Calculated properties

compound	symmetry	case	method	remark	result
cristobalite-like GeSe₂	I4̄2d	In on the Ge site	hybrid DFT (HSE06)	a lower state may be missing; a further charge may be stable; not checked against measurements	maximum stable charge state, q_max 1 e; q_min (lowest stable charge state) -1 e
a-In–Ga–Zn–O with cation ratio In:Ga:Zn = 1:4:1	-	O atom (bonded to 1 In and 2 Ga; 3.11 Å from the defect) at an O vacancy holding one H (charge -1; as H on metal; the missing O was bonded to 1 In and 2 Ga; nearest metals Ga at 1.7 Å, In at 1.8 Å, Ga at 2.3 Å, Ga at 3.2 Å and Ga at 3.3 Å)	DFT (r2SCAN)	not checked against measurements; a learned potential made the glass; metals trap two of the electrons, and in HSE06 such forms are almost never as stable as charge +1; without the cell's charged background, about 0.2 eV higher per unit of positive charge; with the core hole its sign may differ	initial-state O 1s core-level shift (CLS) from the mean O binding energy in the defect-free film -0.56 eV; initial-state oxygen 1s core-electron binding energy minus that of the same atom without the defect -0.11 eV
initially bare NiSi(010) surface (Pnma, shortest axis b) at an adsorbed Br coverage of 14.2 nm⁻²	-	1.13 nm² cell	r2SCAN+rVV10	a rebuilt layer, which a real surface needn't reach; the starting surface has a lower form	mean q_Bader(Si) before modification, lifted surface Si bonded to 2 added Br atoms 0.29 e; ⟨q_Bader⟩ after modification, lifted surface Si bonded to 2 added Br 1.17 e
P-substituted Si₃Ge (P-4m2 host, 2.08% P occupancy of the Ge sites, 2.5×10²⁰ dopants per cm³)	-	ordered alloy, periodic array of neutral dopants, at the undoped r2SCAN lattice, no spin-orbit coupling	LAK on r2SCAN geometries	not checked against measurements	energy of the conduction valley at 0.33 of the way from Γ to Z relative to the band edge (undoped host) 0.156 eV; change on doping in the energy of the conduction valley at 0.33 of the way from Γ to Z relative to the band edge 0.001 eV
Al(N(CH₃)₂)2Br adsorbed on a (110)-oriented, aluminum-terminated Al₃Ti substrate	-	-	rev-vdW-DF2	-	d_min(Al_ads-Al_surf) 2.83 angstrom; shortest Al-Ti distance (adsorbate Al, surface Ti) 2.84 angstrom; shortest N-Al distance (adsorbate N, surface Al) 2.02 angstrom; d(Al–Br) in the adsorbate 2.39 angstrom; d(Al–N) in the adsorbate 2.03 angstrom; d(C–N) in the adsorbate 1.48 angstrom
solid Zr(C5Me5)(BH4)2Cl	-	molecular crystal, space group P21/c, 4 formula units per primitive cell	rev-vdW-DF2	-	density ρ 1.417 g/cc; length of the unique-axis lattice vector 14.383 angstrom
an isolated pair of neutral Li and Ni atoms	-	lowest electronic state found, classical scattering by the repulsive part of the potential, Li striking Ni at rest, by laboratory energy	scalar-relativistic r2SCAN	not checked against measurements	Sn at 112 eV 29.9 eV Å²; Sn at 335 eV 46.3 eV Å²; Sn at 1118 eV 63.6 eV Å²; Sn at 3355 eV 73.9 eV Å²
a free-standing (110) film of 8 cation layers cut from monoclinic (P21/c) HfO2	-	in-plane lattice relaxed, with areas as cut, bare	r2SCAN+rVV10	not checked against measurements; the k-mesh can miss a band edge	E_vac − E_VBM averaged over both surfaces 6.17 eV; mean electron affinity of the two faces 1.77 eV; calculated bandgap energy (counting any surface states) 4.41 eV
Ru(0001) (clean surface)	-	surface Ru atom (bonded to 9 Ru, and to Cl of the adsorbate; level with the adsorbate-free surface's top heavy atom; one of 3 alike) beside reacted SiCl2 (split into ClSi (on Ru) and Cl (on Ru)), coverage 0.99 per nm²	r2SCAN ΔSCF on r2SCAN+rVV10 geometries	its lab check passed, but had no case like this; other products may be lower	Ru 3d5/2 core-electron binding energy (CEBE) from EF on a scale anchored to one measured line 279.74 eV; Ru 3d5/2 BE shift from the substrate signal -0.25 eV; initial-state contribution to the Ru 3d5/2 core-level shift relative to the substrate peak -0.20 eV; relaxation contribution to the Ru 3d5/2 chemical shift with respect to the substrate peak -0.05 eV
the aqueous half-reaction [MoO(OH)3(H2O)] + H2O + H⁺ + e⁻ ⇌ [Mo(OH)4(H2O)2]	-	-	r2SCAN-D4/SMD//B3LYP-D4 with 12 explicit outer waters	the method's mean absolute error on like measurements is 0.30 V	standard reduction potential vs. SHE -0.54 V
surface reaction CH₃CH₂C_ads → CH₃CHC_ads + H_ads on single-crystal Rh(111)	-	-	harmonic transition-state theory on r2SCAN+rVV10//rev-vdW-DF2	the same calculation in rev-vdW-DF2 missed its lab check on barriers; the slab's lower magnetic state isn't used	lg(k_fwd/s⁻¹) at 200 °C 6.5; lg(k_fwd/s⁻¹) at 300 °C 7.6; lg(k_fwd/s⁻¹) at 400 °C 8.4; log10 kb (s⁻¹ per site, unit coverages) at 300 °C 6.9
F⁻-induced scission of the Ge-H bond of GeH(GeH₃)₂-H (a Ge model cluster) in water	-	6 further explicit waters, etchant at 1 mol/L, direct path with no adduct	ωB97M-V/C-PCM//B3LYP-D4	this method missed its lab check; the change with temperature is unreliable; ωB97M-V's barriers for Ge and SiGe are far above those from measured etch rates	log10 of the per-bond transition state theory rate in s⁻¹ at 80 °C in 1 M etchant -13.4
α-BeO	-	Si on the Be site, charge +2, no free-carrier scattering, averaged over directions	HSE06 (partly with r2SCAN force constants) + T-matrix and Boltzmann transport	the same calculation in r2SCAN missed its lab check on dopants that give free carriers; the defect's scattering is probably a little low	defect density threshold for 10% suppression of κph at T = 300 K 9.1e+18 per cm³; defect density threshold for 50% suppression of κph at T = 300 K 1.2e+20 per cm³
fluorine-assisted abstraction CH₃OH* + F* → CH₃O* + HF* on Mo(110) precovered with 10.7 F per nm²	-	1.12 nm² cell	rev-vdW-DF2	this method missed its lab check on clean surfaces' barriers; an adsorbed state may be short-lived; the layer has a lower arrangement that the search missed	Ea,rev (from separately adsorbed products) 0.40 eV
barium-doped tetragonal HfO₂ (space group P42/nmc) with Ba on 3.12% of its cation sites and compensating vacancies on 1.56% of its O sites	-	clamped to the polar phase's (111) plane at +3% biaxial strain, in its own lowest orientation, one quasi-random Hf31BaO63 cell	r2SCAN+rVV10	not checked against measurements; the tetragonal cell is distorted, and is tetragonal only on average	pseudocubic short-axis length 5.123 angstrom; intermediate axis length of the pseudocubic unit cell 5.142 angstrom; long-axis lattice parameter of the pseudocubic cell 5.232 angstrom
alpha-quartz SiO₂	P3₂21	complex of As on the Si site and Al on the Si site, charge +1, spin 1/2, about C1 symmetry, nucleus: O with 1 Si at 1.68 Å and 1 Al at 1.81 Å, with the most spin	hybrid DFT (HSE06)	HSE06, which gave the structure, may spread the hole too far	¹⁷O A_iso -43.0 MHz; ¹⁷O anisotropic hfi parameter (A∥ − a)/2 -108 MHz; eQV_zz/h at the ¹⁷O nucleus -11.3 MHz; asymmetry of the EFG tensor 0.68; Voronoi spin population of the atom 0.700 electrons; site-projected net spin of s character (PAW sphere) 0.010 electrons
elementary step AlH(CH₃)₂Cl* + RuCl₃* → Ru(CH₃)Cl₃* + AlH(CH₃)Cl* on Al-terminated RuAl(100)	-	-	r2SCAN+rVV10//rev-vdW-DF2	this method puts whole depositions too far uphill; a bond is so stretched that an adsorbate may be little more than its pieces	reaction energy for separately adsorbed reactants and products -0.44 eV
ferroelectric o-phase (Pca21) Hf₀.₅Zr₀.₅O₂ (001) layer between two grounded Ti-terminated TiN (111) contacts	-	8 cation planes thick, ordered alloy, at -1% biaxial strain, rock-salt TiN strained to fit the film, abrupt single-domain model, polarization counted from cubic fluorite	TASK on r2SCAN+rVV10 geometries	not checked against measurements	Ez in the film (+z along the out-of-plane polarization) -0.9 MV/cm
cubic diamond (C)	-	Al on a lattice site, net spin 2 μB at charge +1 and 1 μB at charge 0	HISS	such values missed their lab check	vertical photoluminescence energy for electron capture at charge +1 5.55 eV; optical ionization energy (vertical) for hole detrapping from charge +1 0.47 eV
gas-phase reaction CCl → C + Cl	-	-	a collision-limit estimate on ωB97M(2)//PBE0-D3(BJ)	not checked against measurements	upper-limit estimate of log10(k∞ / s⁻¹) at T = 200 °C -28.5; upper-limit estimate of log10(k∞ / s⁻¹) at T = 300 °C -20.8; upper-limit estimate of log10(k∞ / s⁻¹) at T = 400 °C -15.5
3-atom Cu cluster on β-Si3N4(0001) with 6.0 Si-H and 6.0 NH per nm²	-	lowest flat-lying form	r2SCAN+rVV10	the flat form may be barely stable, or a saddle	min. d(Cu–Cu), intracluster 2.28 angstrom; minimum distance to surface H atoms 1.64 angstrom; Bader charge transfer from the cluster to the support (positive when the cluster loses electrons) 0.07 e; net Hirshfeld spin moment of the cluster 0.7 μB; adhesion energy of the cluster to the support, without cluster relaxation energy (positive = attractive) 1.63 eV
N-site-doped GaN (P63mc, [O]/([O]+[N]) = 6.25%, N_O = 2.7×10²¹ cm⁻³)	-	periodic array of neutral dopants, at the undoped r2SCAN lattice, no spin-orbit coupling	LAK on r2SCAN geometries	not checked against measurements	number of conduction-band electrons per donor 1
Ge(100)-(2×1):Cl with one Cl on each dimer atom	-	etch step (*Ge)GeCl3 + H(g) → *Ge• + GeHCl3(g) (H• breaking the last Ge-Ge back bond; once the site has reacted with 2 Cl2), 1.28 nm² cell	RPBE//r2SCAN+rVV10	r2SCAN+rVV10 missed its lab check on barriers; includes the strain of a crowded layer; semilocal DFT tends to lower or remove radicals' barriers	reaction barrier with respect to the adsorbed reactant 0.33 eV; energy of the TS referenced to the separated reactants 0.41 eV; Ea,rev (from the adsorbed products) 4.71 eV; overall activation energy with desorption included, taken as the largest climb from any state to a later one 0.41 eV
gaseous RhMeF2	-	name: difluoro(methyl)rhodium	ωB97M-V//ωB97X-D3(BJ)	not checked against measurements	first vertical ionization energy 10.20 eV; IP_ad 10.01 eV; EA (vertical) 2.48 eV; adiabatic electron affinity (AEA) 2.78 eV; anion VDE 3.00 eV